Simulation summary

With PBEsol, we obtain for VZn5Pt3 (Imm2) a cell volume per atom of 14 A^3/atom.

With PET-OMat-S+D3(BJ) (machine-learned potential), we obtain for Ge_Al in SrAl2S4 (Cccm) (site fraction 1/12) a ΔE_sub of 2.6 eV.